At the rev-vdW-DF2 level, InGaS₃ [No. 36] ((010) biaxial strain, ε = -1.2%) shows a volume of 22 Å³ per atom. According to PET-OMAD-S (machine-learned potential), Al₅Ga₃As₆Sb₂ [No. 8] has a volume of 24 Å³ per atom. At the r²SCAN level, ordered Sr₀.₂₅Ca₁.₇₅Ni [No. 1] ((100) biaxial strain, ε = +1.5%) shows a volume of 31 Å³ per atom. At the MACE-MPA-0 (machine-learned potential) level, LaRhSi₂ [No. 63] shows a volume of 20 Å³ per atom. According to r²SCAN, TiSn₃S₆Se₂ [No. 5] (at p = 1.5 GPa) has a volume of 23 Å³ per atom. At the GGA-PBEsol level, Hf2ZrGeO8 [Cmmm] shows a volume of 12 Å³ per atom. At the GGA-PBEsol level, Cs₂UO₄ [No. 139] ((001) biaxial strain, ε = +2.25%) shows a volume of 21 Å³ per atom. At the GFN1-xTB (tight binding) level, Ti₃SnO₈ [No. 3] (+1.5% strain applied along the [100] axis) shows a volume of 9 Å³ per atom. At the SevenNet-l3i5 (machine-learned potential) level, PbMn2S6 [P-31m] (remark: not the ground state; doubtful: it relaxed to a cell whose proportions differ from the given one's by over 8%) shows a volume of 22 Å³ per atom. At the GGA-PBEsol level, PtPd₃Fe₄ [No. 139] (antiferromagnetic order between adjacent (110) planes) shows a volume of 13 Å³ per atom. According to PET-MAD-S 1.6+D3(BJ) (machine-learned potential), CTe2 [Pbcn] (at 1 GPa) (remark: doubtful: it relaxed to a cell whose proportions differ from the given one's by over 8%) has a volume of 29 Å³ per atom. At the GGA-PBEsol level, CeNiAlSi₃ [No. 63] shows a volume of 16 Å³ per atom.